Computed values

the gas-phase ion-pair formation e⁻ + GeClI2 → GeI2⁺ + Cl⁻ + e⁻
functional: r2SCAN-D4//ωB97X-D3(BJ)
remark: not checked against measurements
thermochemical threshold energy at 0 K: 7.62 eV

α-cristobalite SiO2(101) with 4.9 single silanols per nm², band of the Si-O stretch of O bonded to Hf and Si (mixed with the Hf-O stretch of O bonded to Hf and Si; one mode per cell) at the reacting site before the step Hf-O-H* + SiH3(NiPr2) → Hf-O-SiH3* + HNiPr2 (earlier: HfCl4 binds at O-H and loses Cl as HCl, then H2O replaces the grafted group's Cl with OH, releasing HCl (three times)), 1.6 nm² cell
functional: r2SCAN+rVV10
remark: such values missed their lab check in r2SCAN+rVV10
harmonic wavenumber: 1051 cm-1
harmonic wavenumber with D in place of H: 1045 cm-1